bare β-Si3N4(0001), surface Si atom (bonded to H and 3 N; 0.2 Å below the adsorbate-free surface's top heavy atom) beside reacted SiH3(NMe2) (split into C2H8NSi (on N and Si) and H (on Si)), coverage 0.67 per nm² by r2SCAN+rVV10 (remark: the surface is metastable, as it has a lower form; other products may be lower) -> length of the Si–H bond 1.46 Å, minimum Si–N bond length 1.73 Å, longest Si-N bond distance 1.79 Å
bare bixbyite In2O3(111), Si atom (in ClH2Si; bonded to 2 H and Cl, and to O of the surface) of reacted SiH2Cl2 (split into ClH2Si (on O) and Cl (on In)), coverage 0.56 per nm² by r2SCAN+rVV10 (remark: other products may be lower) -> length of the Si–H bond 1.47 Å, length of the Si–Cl bond 2.13 Å, length of the Si-O bond to the substrate 1.62 Å, height relative to the topmost heavy atom of the surface before adsorption 1.7 Å